compound; system; method; remark; log10 of the equilibrium fractional coverage by the intact molecule, ignoring reactions (250 °C)
amorphous SiO2 with 4.1 OH per nm²; "bis(cyclopentadienyl)dimethylhafnium adsorbed on a full inhibitor layer of acetic acid (bound by AcOH + OH* → C2H3O2* + H2O; 3.4 per nm²), less one molecule per cell,, 1.45 nm² cell, gas at 10 Pa"; transition-state theory on rev-vdW-DF2//r2SCAN+rVV10; "not checked against measurements; one patch of a glass that a learned potential made; the slab has a lower form; with estimated vibrations"; -8.1